Simulation summary

RPA@PBEsol//r2SCAN+rVV10 run on aniline adsorbed on β-Si3N4(0001) with 6.0 NH2 and 6.0 NH per nm², molecularly adsorbed at 0.67 per nm² (remark: not checked against measurements) finished: energy of adsorption, negative when adsorption is favorable = -0.49 eV